compound & case & theory & remark & result \\
\hline
amorphous InGaZnO$_4$ generated with a cooling rate of 270 K/ps & In atom (bonded to 5 O at 2.02 to 2.31 Å), defect-free, melt-quenched sample 7 & LAK on r²SCAN geometries & such values missed their lab check, which had only other elements; a learned potential made the glass & ¹¹⁵In C_Q -273 MHz \\
amorphous oxide with a metal composition of In:Ga:Zn = 4:2:3 & In atom (bonded to 5 O and 1 H; to 5 O without the defect; 2.05 Å from the defect) at an O vacancy holding one H (charge -1; as H on metal; the missing O was bonded to 3 In and 1 Zn; nearest metals In at 1.9 Å, In at 2.2 Å, In at 2.2 Å, In at 2.4 Å and Zn at 2.9 Å) & r²SCAN & such values missed their lab check, which had only other elements; a learned potential made the glass; it may ionize in a larger cell; metals trap two of the electrons, and in HSE06 such forms are almost never as stable as charge +1 & ¹¹⁵In C_Q 269 MHz; quadrupole asymmetry parameter η 0.43 \\
amorphous oxide with a metal composition of In:Ga:Zn = 3:1:1 & In atom (bonded to 5 O; to 6 O without the defect; 2.45 Å from the defect) at an O vacancy (charge 0; the missing O was bonded to 3 In and 1 Ga; nearest metals In at 2.1 Å, In at 2.1 Å, Ga at 2.2 Å, In at 2.4 Å and In at 2.6 Å) & LAK on r²SCAN geometries & such values missed their lab check, which had only other elements; a learned potential made the glass; it may ionize in a larger cell & ¹¹⁵In C_Q 178 MHz \\
amorphous In-Ga-Zn oxide (In:Ga:Zn = 2:1:3) & In atom (bonded to 6 O at 2.14 to 2.32 Å), defect-free, quenched sample 1 & HSE06 on r²SCAN geometries & such values missed their lab check, which had only other elements; a learned potential made the glass & ¹¹⁵In C_Q -167 MHz \\
amorphous In-Ga-Zn oxide (In:Ga:Zn = 4:1:1) & In atom (with a share of the trapped electrons; neighbours O at 2.13, 2.20, 2.21 and 2.40 Å; nearest metal Ga at 2.66 Å; 1.93 Å from the defect) at an O vacancy (charge 0; the missing O was bonded to 1 In and 2 Ga; nearest metals Ga at 1.4 Å, In at 1.9 Å, Ga at 2.0 Å, In at 3.5 Å and In at 3.6 Å) & r²SCAN & such values missed their lab check, which had only other elements; a learned potential made the glass & ¹¹⁵In C_Q -170 MHz; quadrupole asymmetry parameter η 0.71 \\
amorphous oxide with a metal composition of In:Ga:Zn = 1:3:2 & In atom (bonded to 6 O; 3.90 Å from the defect) at an O vacancy holding one H (charge -1; as H on metal; the missing O was bonded to 1 In, 1 Ga and 2 Zn; nearest metals Ga at 1.5 Å, Zn at 1.9 Å, Zn at 2.6 Å, In at 2.7 Å and Ga at 3.6 Å) & LAK on r²SCAN geometries & such values missed their lab check, which had only other elements; a learned potential made the glass; it may ionize in a larger cell; metals trap two of the electrons, and in HSE06 such forms are almost never as stable as charge +1 & ¹¹⁵In C_Q 250 MHz \\
a-InGaO (In:Ga = 2:1) & In atom (bonded to 6 O at 2.12 to 2.45 Å), defect-free, melt-quenched sample 1 & r²SCAN with semicore states & such values missed their lab check, which had only other elements; a learned potential made the glass & ¹¹⁵In C_Q 266 MHz \\
amorphous In-Ga oxide (In:Ga = 3:1) & In atom (bonded to 5 O and 1 H; to 6 O without the defect; 2.36 Å from the defect) at an O vacancy holding one H (charge -1; as H on metal; the missing O was bonded to 3 In and 1 Ga; nearest metals Ga at 1.3 Å, In at 1.7 Å, In at 2.6 Å, In at 2.6 Å and In at 3.7 Å) & LAK on r²SCAN geometries & such values missed their lab check, which had only other elements; a learned potential made the glass; metals trap two of the electrons, and in HSE06 such forms are almost never as stable as charge +1 & ¹¹⁵In C_Q 168 MHz \\
amorphous In-Ga-Zn oxide (In:Ga:Zn = 2:1:1) & In atom (bonded to 5 O; 2.52 Å from the defect) at interstitial H (charge -1; as a hydroxyl; nearest metals In at 2.5 Å, Zn at 2.6 Å, Ga at 2.6 Å, In at 2.6 Å and In at 3.0 Å) & HSE06 on r²SCAN geometries & such values missed their lab check, which had only other elements; a learned potential made the glass; it may ionize in a larger cell; metals trap two of the electrons, and in HSE06 such forms are almost never as stable as charge +1; includes a lasting rearrangement of the glass; the sign means little, as η is near 1 & ¹¹⁵In C_Q 128 MHz \\
a-InGaO (In:Ga = 1:1) & In atom (bonded to 5 O; to 6 O without the defect; 2.52 Å from the defect) at an O vacancy (charge +2; the missing O was bonded to 3 In and 1 Ga; nearest metals Ga at 2.0 Å, In at 2.3 Å, In at 2.5 Å, In at 2.7 Å and In at 3.3 Å) & HSE06 on r²SCAN geometries & such values missed their lab check, which had only other elements; a learned potential made the glass & ¹¹⁵In C_Q -110 MHz \\
amorphous oxide with a metal composition of In:Ga:Zn = 5:1:6 & In atom (bonded to 5 O and 1 H; to 5 O without the defect; 2.04 Å from the defect) at interstitial H (charge -1; as H on metal; nearest metals Zn at 1.6 Å, In at 2.0 Å, Zn at 3.0 Å, Ga at 3.1 Å and Zn at 3.2 Å) & LAK on r²SCAN geometries & such values missed their lab check, which had only other elements; a learned potential made the glass; usually not the lowest form at this charge & ¹¹⁵In C_Q -86 MHz \\
amorphous In-Zn oxide (In:Zn = 1:3) & In atom (bonded to 6 O; 2.17 Å from the defect) at an O vacancy (charge 0; the missing O was bonded to 1 In and 3 Zn; nearest metals Zn at 1.8 Å, Zn at 1.8 Å, Zn at 1.8 Å, In at 2.2 Å and Zn at 3.1 Å) & LAK on r²SCAN geometries & such values missed their lab check, which had only other elements; a learned potential made the glass; includes a lasting rearrangement of the glass & ¹¹⁵In C_Q -135 MHz \\
amorphous oxide with a metal composition of In:Ga:Zn = 3:1:2 & In atom (bonded to 6 O at 2.10 to 2.37 Å), defect-free, melt-quenched sample 2 & HSE06 on r²SCAN geometries & such values missed their lab check, which had only other elements; a learned potential made the glass & ¹¹⁵In C_Q -265 MHz \\
amorphous oxide with a metal composition of In:Ga:Zn = 10:1:1 & In atom (bonded to 5 O; 2.95 Å from the defect) at interstitial H (charge -1; as H on metal; nearest metals In at 1.8 Å, In at 2.1 Å, In at 2.9 Å, In at 2.9 Å and In at 3.2 Å) & LAK on r²SCAN geometries & such values missed their lab check, which had only other elements; a learned potential made the glass; usually not the lowest form at this charge & ¹¹⁵In C_Q 144 MHz \\
amorphous In-Ga-Zn oxide (In:Ga:Zn = 2:1:2) & In atom (neighbours O at 2.14, 2.16, 2.16, 2.23 and 2.27 Å; H at 1.92 Å; nearest metal Zn at 3.08 Å; 1.92 Å from the defect) at an O vacancy holding one H (charge -1; as H on metal; the missing O was bonded to 2 In and 2 Zn; nearest metals Zn at 2.0 Å, In at 2.1 Å, In at 2.3 Å, Zn at 2.4 Å and Ga at 2.7 Å) & HSE06 on r²SCAN geometries & such values missed their lab check, which had only other elements; a learned potential made the glass; it may ionize in a larger cell; metals trap two of the electrons, and in HSE06 such forms are almost never as stable as charge +1 & ¹¹⁵In C_Q 192 MHz; quadrupole asymmetry parameter η 0.85 \\
amorphous In2O3 & In atom (bonded to 5 O at 2.07 to 2.32 Å) (the lower in coupling of 2 such), defect-free, quenched sample 2 & r²SCAN with semicore states & such values missed their lab check, which had only other elements; a learned potential made the glass & ¹¹⁵In C_Q -234 MHz \\
amorphous In-Ga-Zn oxide (In:Ga:Zn = 1:1:2) & In atom (bonded to 4 O; 3.56 Å from the defect) at interstitial H (charge +1; as a hydroxyl; nearest metals Zn at 2.3 Å, In at 2.5 Å, Zn at 2.6 Å, In at 2.7 Å and Zn at 3.2 Å) & LAK on r²SCAN geometries & such values missed their lab check, which had only other elements; a learned potential made the glass & ¹¹⁵In C_Q -348 MHz \\